1. tetragonal Co8MoNb2Ta (space group P-4m2), vanadium-for-Nb substitution, substituted fraction x = 1/4: DFT-PBEsol (remark: doubtful) total spin magnetic moment of the cell 3.618 μ_B
2. Fe3Ge (space group Pm-3m), (311) surface, 5.4 Å film: PBEsol+DMFT largest lasting magnetic moment of any d shell in the paramagnetic regime 2.320 μ_B, maximum instantaneous local moment of a d shell 2.612 μ_B
3. triclinic Al4PtPd9 (space group P1), long dopant–dopant distance: SOGGA density of states within about 0.4 eV of the Fermi energy 0.386 states/eV per atom
4. tetragonal AlPt2Mg (space group P4/mmm): DFT (LDA) (remark: doubtful: it includes the strain energy of another functional's geometry) formation energy -0.96 eV/atom
5. orthorhombic Ag2GeSTe2 (space group Cmc21): DFT-HSE06 calculated smallest direct gap 0.952 eV
6. tetragonal Sn2Pd4La (space group P42/mnm), (100) surface, thickness t = 8.0 Å: DFT-r2SCAN density of states within about 0.2 eV of the Fermi energy 0.488 states/eV per atom
7. cubic ordered Zr0.5Ti0.5Zn2 (space group F-43m): SOGGA11 density of states within about 0.4 eV of the Fermi energy 0.790 states/eV per atom, spin polarisation in the vicinity of the Fermi level -15.86 %, maximum local spin moment 0.920 μ_B
8. Na4NiPdCr2F14 (space group C2/m): DFT-r2SCAN (remark: doubtful: it includes the strain energy of another functional's geometry) formation energy referenced to the Imma phases of Na2NiCrF7 and Na2PdCrF7 -106.9 meV atom⁻¹
9. monoclinic MnS6F2 (space group C2/m), nanosheet, 1L nanosheet: SOGGA (remark: not the ground state) magnetic moment per atom 0.56 μ_B/atom
10. YScPd2 (space group P4/mmm), (110) surface, 9.5 Å film: r2SCAN+rVV10 (remark: doubtful) density of states within about 0.2 eV of the Fermi energy 0.631 states/eV per atom
11. monoclinic Ta2ZrC3 (space group C2/c), (010) surface, thickness t = 14.3 Å: r2SCAN+rVV10+SOC E_vac − EF 3.36 eV
12. cubic AlW4Se8 (space group F-43m): PET-MAD-S 1.6 (machine-learned potential) (remark: doubtful: the cell is unstable against strain in DFT) bulk modulus B 94 GPa